Calculated properties

| Compound | Case | Functional | Remark | Lower limit of log10 of the uptake rate on TiN(100) over that on Si3N4 at 350 °C | Upper limit of the common logarithm of the ratio of the uptake rate on the (100) surface of TiN to that on Si3N4 at 350 °C |
|---|---|---|---|---|---|
| bare TiN(100) surface relative to an amorphous Si3N4 surface with NH2 and NH densities of 4.3 and 4.3 nm⁻² | initial uptake of RuO4 after the inhibitor pyridine (100 Pa; a full layer wherever it stays), p_precursor = 10 Pa | transition-state theory on optB88-vdW//r2SCAN+rVV10 (no better than guessing on published processes) | r2SCAN+rVV10 missed its lab check on sticking probabilities; first steps on ideal surfaces, not a film's selectivity; one patch of a glass that a learned potential made; the limits are for a further step that takes 1 s or no time; the slab has a lower form; this approach missed its lab check on selectivity; uptake on TiN(100) may be too high | 6.7 | 8.4 |